Co1 Nb2 Si2 in C2/m, (0 1 0)-oriented surface, 7.3 Å thin film by r2SCAN+rVV10 → specific surface energy 3.1 J/m^2
Br2 O2 Pb4 S1 in C2/m, (0 1 0)-oriented surface, 6.1 Å thin film by SevenNet-0 (machine-learned potential) → specific surface energy 0.3 J/m^2
SrMgGe3 in Cmcm, (001) surface, 8.1 Å film by r2SCAN+rVV10 (remark: doubtful: it includes the strain energy of another functional's geometry) → specific surface energy 0.9 J/m^2
BaLa2Zn3 in P4/mmm, (110) surface, 10.7 Å film by HSE06 (remark: doubtful: it includes the strain energy of another functional's geometry) → specific surface energy 0.6 J/m^2
Au1 Li2 Sn2 in I4_1/amd, (0 0 1)-oriented surface, 4.9 Å thin film by r2SCAN+SOC (remark: doubtful: it includes the strain energy of another functional's geometry) → specific surface energy 0.8 J/m^2
C1 Ti4 in R-3m, (10-11)-oriented surface, 7.7 Å thin film by r2SCAN+D3(BJ)-ATM (remark: doubtful: it includes the strain energy of another functional's geometry) → specific surface energy 2.5 J/m^2
Ca1 Pb4 S5 in Immm, (1 0 0)-oriented surface, 8.3 Å thin film by PBEsol → specific surface energy 0.5 J/m^2
Nb2 Ta1 W3 in P4/mmm, (1 0 1)-oriented surface, 12.2 Å thin film by r2SCAN+SOC → specific surface energy 3.4 J/m^2
Hf2 Mg3 N6 Ti1 in C2/m, (1 0 0)-oriented surface, 19.8 Å thin film by HSE06 → specific surface energy 1.1 J/m^2
Sr3As2 in Immm, (100) surface, 11.4 Å film by HSE06 (remark: doubtful: it includes the strain energy of another functional's geometry) → specific surface energy 0.8 J/m^2
As1 Mn2 Sb1 in P-6m2, (11-20)-oriented surface, 7.5 Å thin film by MACE-MPA-0 (machine-learned potential) → specific surface energy 0.9 J/m^2
Y2Sc2AlN5 in C2/m, (100) surface, 18.8 Å film by r2SCAN+SOC → specific surface energy 3.0 J/m^2
Pt2Pd7 in P-62m, (10-10) surface, 6.6 Å film by vdW-DF-cx (remark: doubtful: it includes the strain energy of another functional's geometry) → specific surface energy 2.0 J/m^2
Ba2CN2Br2 in C2/m, (010) surface, 6.9 Å film by r²SCAN → specific surface energy 0.4 J/m^2
Cu1 La1 S2 in P3m1, (11-20)-oriented surface, 10.1 Å thin film by HSE12 (remark: doubtful: it includes the strain energy of another functional's geometry) → specific surface energy 0.5 J/m^2
Cu6 Ni1 Sc2 in C2/m, (1 0 0)-oriented surface, 10.9 Å thin film by MACE-MPA-0 (machine-learned potential) → specific surface energy 1.4 J/m^2
Al2 Pd5 Y1 in I4/mmm, (1 0 0)-oriented surface, 8.2 Å thin film by PBEsol → specific surface energy 1.7 J/m^2
Cl1 Cs3 F2 in P-3m1, (11-20)-oriented surface, 11.0 Å thin film by r²SCAN → specific surface energy 0.2 J/m^2
In3 Pt2 Y2 in C2/m, (0 0 1)-oriented surface, 20.3 Å thin film by PET-MAD-S 1.6 (machine-learned potential) → specific surface energy 1.2 J/m^2
Nb1 Sc2 Si2 in P4/mbm, (1 0 1)-oriented surface, 13.0 Å thin film by SevenNet-l3i5 (machine-learned potential) → specific surface energy 1.9 J/m^2
Mg1 Pt2 Si2 Sr1 in P-3m1, (11-20)-oriented surface, 8.5 Å thin film by PET-OMAD-S (machine-learned potential) → specific surface energy 1.1 J/m^2
Mo2CoNi2Si4 in P-3m1, (10-10) surface, 9.8 Å film by HSE06 (remark: doubtful: it includes the strain energy of another functional's geometry) → specific surface energy 1.5 J/m^2
Ba1 N1 O1 Y1 in Pca2_1, (1 0 0)-oriented surface, 3.6 Å thin film by SevenNet-0+D3(BJ) (machine-learned potential) → specific surface energy 0.8 J/m^2
thallium(III) fluoride (TlF3) in Pnma, (0 1 0)-oriented surface, 7.1 Å thin film by PET-MAD-S 1.6 (machine-learned potential) → specific surface energy 0.3 J/m^2